HSE06 predicts that Bi on Al's site in MgAl2O4 spinel in Fd-3m has a distance between Bi and its nearest neighbor O in the +2 charge state of 2.05 Å, a Bi displacement from the ideal lattice site, charge state +2 of 0.00 Å, a distance between Bi and its nearest neighbor O in the +1 charge state of 2.16 Å, a Bi displacement from the ideal lattice site, charge state +1 of 0.01 Å, a distance between Bi and its nearest neighbor O in the 0 charge state of 2.25 Å and a Bi displacement from the ideal lattice site, charge state 0 of 0.00 Å. r2SCAN ΔSCF on HSE06 geometries gives a Zn atom (bonded to 3 O at 1.97 to 2.08 Å and 1 Zn at 2.51 Å; 1.7 Å from the defect's centre; 2.2 Å into the amorphous InGaZn4O7 from the interface) at an O vacancy (charge 0; 1.4 Å into the amorphous InGaZn4O7 from the interface) in a stack of a-Al2O3 on a-InGaZn4O7 (remark: atoms' shifts narrowly missed their lab check; one small model of the interface) a Zn 2p XPS peak shift toward higher binding energy from the average position inside the amorphous InGaZn4O7 before the defect is introduced of 0.01 eV. ωB97M-V/SMD//B3LYP-D4 gives the aqueous cleavage of the Si-N bond of Si(OH)3-NH2 (a cluster model of silicon nitride) by HF (4 further explicit waters, etchant at 1 mol/L, associative path) (remark: this method missed its lab check) a G(reactant complex) − G(separated reactants) at 25 °C of 2.4 kJ mol⁻¹, a G(TS1) − G(separated reactants) for Si–F formation at 25 °C of 10.1 kJ mol⁻¹, a ΔG of the adduct intermediate with respect to the separate reactants at 25 °C of -42.5 kJ mol⁻¹, a relative free energy of TS2 at 25 °C (Si-N cleavage, separated reactants taken as zero) of -26.8 kJ mol⁻¹ and a Gibbs free energy change from the separated reactants to the product complex at 25 °C of -43.7 kJ mol⁻¹. PBEsol predicts that Cu segregated to the coincidence interface between Ir(111) and TiN(001) (one solute atom per 1.02 nm², matched at 16:11 surface cells, rotated by 4.3°, TiN strained by 3.6% and 0.3%) (remark: not checked against measurements; an idealized interface, with no sites tried inside the TiN) has a segregation energy at the most stable site, relative to a substitutional site in bulk Ir (negative = favorable segregation) of -0.43 eV. LAK with a full core hole on r2SCAN geometries predicts that an O atom (neighbours Zn at 1.90 Å (which has 5 O), Zn at 1.94 Å (4 O), Zn at 1.95 Å (4 O)) in amorphous Ga-Zn oxide (Ga:Zn = 1:1) (defect-free, quenched sample 5, 1 eV broadening, energy scale calibrated to ZnO's measured peak) (remark: not checked against measurements; a learned potential made the glass) has a X-ray absorption cross-section σ at O K-edge peak 1 of 4 of 1.04 Mb, a X-ray absorption cross-section σ at the 2nd of 4 O K-edge peaks of 0.65 Mb, an O K-edge XANES peak cross-section (peak 3 of 4) of 0.47 Mb and an O K-edge NEXAFS peak height (absolute cross section, 4th of 4 peaks) of 0.42 Mb. HSE06 ΔSCF on r2SCAN+rVV10 geometries predicts that a surface O atom (bonded to 2 Hf, and to S of the adsorbate; 0.2 Å above the adsorbate-free surface's top heavy atom) beside reacted SOCl2 (split into ClOS (on Hf and O) and Cl (on Hf)) on bare monoclinic HfO2(-111) (coverage 0.76 per nm²) (remark: its lab check passed, but had no case like this; other products may be lower) has an O 1s core-level binding energy (CLBE, from the surface's pre-adsorption vacuum level, aligned to one measured peak) of 538.07 eV and a ΔEB(O 1s) relative to the substrate line of 2.58 eV. r2SCAN gives diamond:Al (Fd-3m host, 0.781% Al occupancy of the C sites, 1.4×10²¹ dopants per cm³) (periodic array of neutral dopants, at the undoped r2SCAN lattice) an average relative lattice constant change expected on relaxing the supercell of 0.474 % and a linear lattice dilation per unit dopant density of 3.42 Å³. RPBE-D3//r2SCAN+rVV10 predicts that Ru(EtCp)2 adsorbed on bare hexagonal La2O3(0001) (coverage 0.83 per nm², intact) (remark: not checked against measurements) has an adsorption energy E_ads (negative = exothermic) of -0.96 eV. r2SCAN+rVV10//rev-vdW-DF2 predicts that splitting of chemisorbed Al(CH3)F into adsorbed Al(CH3) and a fluorine adatom on Al-terminated Ni2Al3(10-11) (remark: the same calculation in rev-vdW-DF2 missed its lab check) has an activation energy (Ea) relative to the adsorbed reactant state of 0.52 eV. PW6B95-D3(BJ)//ωB97X-D3(BJ) (ωB97X-V for some structures) gives the gas-phase protolysis Ru(Me-amd)2(CO)2 + CH3CH(CH3)OH → Ru(CH3CH(CH3)O)(Me-amd)(CO)2 + HMe-amd (HMe-amd: N,N'-dimethylacetamidine, Me-amd: N,N'-dimethylacetamidinate) (remark: the same calculation in ωB97M-V missed its lab check on transition metals' reaction enthalpies) an enthalpy change of the reaction at 298 K of 107.9 kJ mol⁻¹. r2SCAN with a full core hole gives an O atom (neighbours Zn at 1.82 Å (which has 3 O), In at 2.10 Å (5 O), In at 2.23 Å (5 O); 3.91 Å from the defect) at an O vacancy (charge 0; the missing O was bonded to 3 In and 1 Ga; nearest metals In at 2.0 Å, Ga at 2.0 Å, In at 2.2 Å, In at 2.5 Å and Zn at 3.5 Å) in underdense amorphous InGaZnO4 of density 4.75 g/cm³ (remark: such values missed their lab check; a learned potential made the glass) a change in oxygen K-edge X-ray absorption onset energy from that of the same atom without the defect of -0.45 eV and a centre-of-gravity shift of the O K-edge absorption spectrum with respect to the same atom in the defect-free cell of -0.09 eV. PBEsol predicts that the band of the symmetric Si-C stretch of CH3 bonded to Si (one mode per cell) at the reacting site after the step SiMe2(NMe2)2 → SiMe2(NMe2)* + NMe2* on clean alpha-Al2O3 (0001) (1.4 nm² cell) (remark: not checked against measurements; other bonds also changed, which the equation doesn't show; the product may have lower forms) has an infrared intensity I⊥ (per cell, field perpendicular to the surface plane) of 12 km/mol. HSE06-D3(BJ)//r2SCAN+rVV10 gives the reaction In-O-H* + TiCl4 → In-O-TiCl3* + HCl (next cycle's ligand exchange; following O-H* + InMe3 → O-InMe2* + CH4 and then O-InMe2* + H2O → O-InMe(OH)* + CH4 and then O-InMe(OH)* + H2O → O-In(OH)2* + CH4; the grafted In is bonded to one O and one OH of the surface) on hydroxylated α-cristobalite SiO2(101) (single silanols, 4.9 OH/nm²) (1.63 nm² cell) (remark: other bonds change too; the starting surface has a lower form) a calculated thin-slab band gap with surface states for the activated complex of 3.98 eV, a calculated thin-slab band gap including surface states after the reaction and removal of any gaseous product of 5.41 eV, a post-reaction HOMO level of the slab relative to E_vac (any gaseous by-product removed) of -9.14 eV and an E_LUMO − E_vac of the slab after reaction, with any gaseous byproduct removed of -3.74 eV. r2SCAN gives O_N in α-trisilicon tetranitride in P31c (on the 6c site with 3 Si neighbours at a mean 1.73 Å) (remark: this charge state isn't settled) a distance between O and its nearest neighbor Si in the -3 charge state of 1.84 Å and an O displacement from the ideal lattice site, charge state -3 of 1.61 Å. ωB97M-V//ωB97X-D3(BJ) predicts that gaseous NbCl3(NEtMe) (name: trichloro(ethylmethylamido)niobium) (remark: not checked against measurements) has an adiabatic electron affinity of 1.77 eV. r2SCAN on HSE06 geometries gives Mn on Ga's site next to a vacancy of Ga in wurtzite GaN in P63mc (charge -2, spin 3/2, about Cs symmetry, nucleus: Ga with 4 N at 1.94 to 1.96 Å, 3.18 Å from the atom with the most spin) (remark: may be spin-contaminated; the isotropic part lacks core polarization; in a test radical the isotropic part was over 25% off the all-electron value) an isotropic hf interaction constant a of ⁶⁹Ga of 18.3 MHz and a ⁶⁹Ga anisotropic hyperfine parameter b (A∥ = a + 2b) of 0.64 MHz. r2SCAN+rVV10 gives one Cl atom on free-standing pristine monolayer 1H-MoS2 (at the transition state for passing through) (remark: bonds of the sheet break open; new bonds form within the sheet) a total magnetization of 1 μB, a largest antiparallel atomic moment, magnitude in the PAW sphere of 0.38 μB and a maximum local moment magnitude, PAW-sphere integrated of 0.48 μB. r2SCAN on HSE06 geometries predicts that the V_B–H_i center in c-boron nitride (charge -1, spin 1/2, about Cs symmetry, nucleus: B with 4 N at 1.52 to 1.58 Å, 1.52 Å from the atom with the most spin) (remark: in a test radical the isotropic part was over 25% off the all-electron value) has an isotropic ¹¹B hyperfine coupling constant of -20.7 MHz and an A_dip(¹¹B) (A∥ = A_iso + 2A_dip) of 2.27 MHz. r2SCAN predicts that a (111)-oriented surface of PbTe (lead(II) telluride) in Fm-3m (18.9 Å slab, relaxed in the 1×1 cell, cut between atomic planes 1.89 Å apart, with Te outermost on one side and Pb on the other, on the side cut with Pb outermost, for the outermost Pb atom) (remark: may depend on the slab's thickness) has an outward relaxation relative to the bulk-terminated position of 0.28 Å, a magnitude of the lateral shift from the unrelaxed bulk position of 0.00 Å, a net Bader charge of 0.46 e and a d_min(Pb-Te) of 3.074 Å. PBEsol on rescaled r2SCAN geometries predicts that a freestanding 1.86 nm thick membrane with (100) surface orientation, made of ScAl in Pm-3m (11 atomic layers, both faces Al-terminated, 300 K, current along [011]) (remark: not checked against measurements) has a ballistic conductance per unit width of 10.1 G₀/nm, a ballistic electrical conductance divided by cross-section area of 0.425 ×10¹⁵ S/m², a ballistic conductance per unit area relative to bulk of 1.12 and a CRTA conductivity divided by the bulk value at identical τ of 1.03. G0W0@ωB97X-D3(BJ)//ωB97X-D3(BJ) predicts that gaseous GeMe(OMe) (name: methoxo(methyl)germanium) has a vertical ionization energy from occupied level 1 (counted from the HOMO, degenerate levels as one) of 8.7 eV, a vertical ionization energy from occupied level 2 (counted from the HOMO, degenerate levels as one) of 10.7 eV, a vertical ionization energy from occupied level 3 (counted from the HOMO, degenerate levels as one) of 11.3 eV, a vertical ionization energy from occupied level 4 (counted from the HOMO, degenerate levels as one) of 13.2 eV, a vertical ionization energy from occupied level 5 (counted from the HOMO, degenerate levels as one) of 14.1 eV and a vertical ionization energy from occupied level 6 (counted from the HOMO, degenerate levels as one) of 15.2 eV. RPBE//r2SCAN+rVV10 gives the reaction Ni* + 2 F* + PMe3(g) → Ni vacancy + NiF2(PMe3)(g) at a top Ni atom (originally bonded to 5 F) on NiF2(110) (1.20 nm² cell) (remark: not checked against measurements; a structure isn't fully relaxed; another spin state is close in energy) an overall reaction energy per atom removed of 1.38 eV. HSE06 predicts that Mo_Zr in monoclinic zirconium oxide (charge -1, spin 3/2, about C1 symmetry, nucleus: O with 3 Zr at 2.09 to 2.16 Å, 2.73 Å from the atom with the most spin) has an isotropic ¹⁷O hyperfine constant A_iso of -10.7 MHz, a ¹⁷O dipolar hyperfine coupling T (A∥ = a_iso + 2T) of -1.64 MHz, an eQV_zz/h at the ¹⁷O nucleus of 1.64 MHz, a quadrupolar asymmetry parameter ηQ of 0.42, a Voronoi spin population of the atom of 0.046 electrons and a net s-electron spin within the atom's projector augmented-wave sphere of 0.004 electrons. RPBE//rev-vdW-DF2 predicts that the reaction Rh(C2H4)2(Cp)* → Rh(cyclo[CCHCHCHCH])(C2H4)2* + H* on Rh(211) precovered with 1.7 (Cp) per nm² (1.78 nm² cell) (remark: the layer rearranges into a higher form than its reference, and a lower one may exist; the search may have missed a lower arrangement of the layer) has an energy of the activated complex relative to the reactant in the gas phase of 1.80 eV. rev-vdW-DF2 on r2SCAN+rVV10 geometries predicts that the reaction Si-O + NH3 → Si-NH2 + H-O of one molecule with one Si-O bond in a-HfSiO4 (at one 1.59 Å bond picked for a low product, with the attacked Si bonded to 4 O, and the leaving O to 1 Si and 1 Hf at an angle of 103° to the bond) (remark: the same calculation in r2SCAN+rVV10 missed its lab check on reaction energies; a learned potential made the glass; other bonds change too; the search is unsure in glasses with a metal) has a ΔEr with respect to the isolated gas molecule and the empty glass host (exothermic if < 0) of -0.54 eV. r2SCAN+rVV10 gives a WSe2 6-layer with stacking sequence AbA/BcB/CaC/BcB/CaC/AbA (sites lettered from the bottom, anions in capitals) (remark: not checked against measurements) a valence-band maximum (VBM) at Γ vs. vacuum above the slab of -5.121 eV, a layer 1 contribution to the VBM (layers counted from the bottom) of 1 %, a layer 2 contribution to the VBM (layers counted from the bottom) of 11 %, a layer 3 contribution to the VBM (layers counted from the bottom) of 26 %, a layer 4 contribution to the VBM (layers counted from the bottom) of 30 % and a layer 5 contribution to the VBM (layers counted from the bottom) of 25 %. r2SCAN ΔSCF on r2SCAN+rVV10 geometries gives a Hf atom (in C13H17HfO; bonded to O and 10 C, and to Cl of the surface) of reacted Hf(MeCp)2Me(OMe) (split into C13H17ClHfO (with Cl from the slab, with no bond to the surface) and CH3 (on Si)) on Cl-terminated Si(100)-(2×1) (one Cl per dimer atom) (coverage 0.42 per nm²) (remark: not checked against measurements; other products may be lower; less sure for a transition metal in a compound) a core-level Hf 4f7/2 binding-energy shift (relative to Hf bonded to O and 11 C in gaseous Hf(MeCp)2Me(OMe)) of 0.17 eV, an initial-state part of the Hf 4f7/2 shift (relative to Hf bonded to O and 11 C in gaseous Hf(MeCp)2Me(OMe)) of 1.02 eV and a final-state (screening) part of the Hf 4f7/2 shift (relative to Hf bonded to O and 11 C in gaseous Hf(MeCp)2Me(OMe)) of -0.85 eV. PBEsol + non-self-consistent spin-orbit coupling on rescaled r2SCAN geometries gives a free-standing [110] nanowire (d = 1.16 nm) of AuAl2 (purple gold) in Fm-3m (25 atoms per repeat, as Al16Au9, 300 K, current along the wire) (remark: not checked against measurements) a conductance in the ballistic limit (Fermi energy shifted by -0.2 eV) of 6.05 G₀, a conductance in the ballistic limit (Fermi energy shifted by -0.1 eV) of 5.54 G₀, a conductance in the ballistic limit (Fermi energy shifted by +0.1 eV) of 7.87 G₀ and a conductance in the ballistic limit (Fermi energy shifted by +0.2 eV) of 6.68 G₀. HSE06 ΔSCF on r2SCAN geometries predicts that a Zn atom (neighbours O at 1.97, 2.04, 2.09 and 2.25 Å; H at 1.73 Å; nearest metal Zn at 3.16 Å; 1.73 Å from the defect) at interstitial H (charge -1; as H on metal; nearest metals Zn at 1.7 Å, In at 2.0 Å, Ga at 3.0 Å, In at 3.3 Å and Zn at 3.4 Å) in amorphous multicomponent oxide with In, Ga and Zn cations in a mole ratio of 3:2:1 (remark: not checked against measurements; a learned potential made the glass; usually not the lowest form at this charge; includes a lasting rearrangement of the glass; without the cell's charged background, about 0.2 eV higher per unit of positive charge) has a ΔEB(Zn 2p) with respect to the pristine-film Zn average of -0.22 eV. TASK on r2SCAN geometries predicts that rutile-phase GeO2 (space group P42/mnm) with 4.17% of the Ge atoms replaced by Ce (1.5×10²¹ cm⁻³) (periodic array of neutral dopants, at the undoped r2SCAN lattice, site symmetry mmm, no spin-orbit coupling) (remark: not checked against measurements; another form is close in energy, and other methods may prefer it) has a mean energy of the Ce f level in the conduction band (above the valence band edge) of 3.71 eV, a bottom of the Ce f level in the conduction band (above the valence band edge) of 3.52 eV, a top of the Ce f level in the conduction band (above the valence band edge) of 3.86 eV, a filling of the Ce f level in the conduction band of 0.0 % and a share on Ce of the Ce f level in the conduction band of 90 %. optB88-vdW//rev-vdW-DF2 predicts that C2H2* → 2 CH* on Si-terminated Mo3Si(110) with 17.7 nm⁻² of preadsorbed Si (1.35 nm² cell) (remark: the same calculation in rev-vdW-DF2 missed its lab check on clean surfaces' barriers; the surface itself rearranges; an adsorbed state may be short-lived; the search may have missed a lower arrangement of the layer; the barrier may be too low, as DFT didn't follow the whole path) has a reverse reaction barrier with respect to separately adsorbed products of 1.58 eV. HSE06-D3(BJ)//r2SCAN+rVV10 predicts that the ligand transfer F* + GaCl3 → Cl* + GaFCl2, which hands Cl to a top Zn atom (originally bonded to 5 F) on (110) surface of ZnF2 (1.65 nm² cell) (remark: r2SCAN+rVV10 missed its lab check on barriers; no saddle was found) has an Ea from the adsorbed state of 2.04 eV.